{"formula": "gaseous Co(C12H13)2 (C12H13 has SMILES Cc1cc2c(C)ccc(C)[c-]2c1)", "case": "from the crystal with space group P-1, 1 formula unit per primitive cell", "xc": "r2SCAN on an unrelaxed geometry taken from a crystal", "energy of the S = 3/2 state relative to the S = 1/2 state [kJ/mol]": 106, "energy of the S = 5/2 state relative to the S = 1/2 state [kJ/mol]": 429}